DFT results

compound & system & functional & remark & result \\
\hline
the reaction SiH2OCH(CH2N(CH3)2)(CH3)* → dmap* + SiH2* on Cu(111) & dmap: 1-dimethylamino-2-propoxide & harmonic transition-state theory on RPBE//rev-vdW-DF2 & - & log10 kf(200 °C) in s⁻¹ -1.8; log10 kf(300 °C) in s⁻¹ 0.8; log10 kf(400 °C) in s⁻¹ 2.5; base-10 logarithm of the per-site reverse rate constant in s⁻¹ at 300 °C and unit coverages 8.6 \\
surface reaction cyclo[C(CH2CH3)CH2CH2CH2CH](ads) → cyclo[C(CH2CH3)CH2CH2CHCH](ads) + H(ads) on Ir(211) & - & harmonic transition-state theory on optB88-vdW//rev-vdW-DF2 & the same calculation in rev-vdW-DF2 missed its lab check on barriers & log10 kf(200 °C) in s⁻¹ 10.5; log10 kf(300 °C) in s⁻¹ 10.9; log10 kf(400 °C) in s⁻¹ 11.3; base-10 logarithm of the per-site reverse rate constant in s⁻¹ at 300 °C and unit coverages 4.6; log10 of the reaction probability per gas-surface collision at 300 °C 0.0 \\
reaction Ni(tmeda)* → Ni* + tmeda* on Ni/Si-terminated NiSi(111) & tmeda: tetramethylethylenediamine & harmonic transition-state theory on optB88-vdW//rev-vdW-DF2 & the same calculation in rev-vdW-DF2 missed its lab check on barriers & log10 kf(200 °C) in s⁻¹ 5.1; log10 kf(300 °C) in s⁻¹ 6.7; log10 kf(400 °C) in s⁻¹ 7.9; base-10 logarithm of the per-site reverse rate constant in s⁻¹ at 300 °C and unit coverages 10.4 \\
the reaction Ru(tmm)(CO)3* → Ru(tmm)(CO)2* + CO* on Ru(10-15) & tmm: trimethylenemethane & harmonic transition-state theory on r²SCAN+rVV10//rev-vdW-DF2 & the same calculation in rev-vdW-DF2 missed its lab check on barriers; an earlier saddle may be higher; it probably has a faster way to split; the saddle is mainly another motion than the bond's breaking & log10 kf(200 °C) in s⁻¹ 11.6; log10 kf(300 °C) in s⁻¹ 11.8; log10 kf(400 °C) in s⁻¹ 11.9; base-10 logarithm of the per-site reverse rate constant in s⁻¹ at 300 °C and unit coverages 1.8; log10 of the reaction probability per gas-surface collision at 300 °C 0.0 \\